Calculated properties

When rhombohedral Cu₃Mg₂SbO₆ [#167] is calculated with r2SCAN meta-GGA, the density is 5.34 g/cm³, the formation energy with respect to competing phases is -23 meV per atom and the cohesive energy of the solid is 4.59 eV atom⁻¹.
When tetragonal SrCrF₄ [#140] is calculated with HSE06 hybrid DFT, the HSE06 BTE mean free path Λ50 at 50% thermal conductivity accumulation at 300 K is 24.1 nm and the relative contribution of four-phonon processes to the scattering of heat-carrying modes at 300 K, from the Boltzmann transport equation with HSE06 is 11.7 %.
We ran r2SCAN meta-GGA on the (311) facet of cubic Sc₂OsIr [#225] and found that its surface energy is 2.2 J m⁻².
We ran Boltzmann equation in r2SCAN+rVV10 on AgIn2AsSe2 [I-4m2] and found that its off-diagonal share of the phonon thermal conductivity at 300 K (r2SCAN including dispersion interactions) is 7.30 % and its mean relative phonon linewidth at 300 K (dispersion-corrected r2SCAN) is 4.7 %.
We ran HSE06 hybrid DFT on monoclinic Ce₅Hf₂O₁₂ [#12] and found that its computed smallest direct gap is 0.25 eV.
When the (110) surface of Ra2Ge [Fm-3m] is calculated with r2SCAN meta-GGA, the surface energy is 0.4 J m⁻².
When Be2TeSe [I-42d] is calculated with HSE06 hybrid DFT, the formation enthalpy is -0.7 eV atom⁻¹.
When Ba3Sc2O6 [I4/mmm] is calculated with HSE06 hybrid DFT, the computed band gap is 3.4 eV.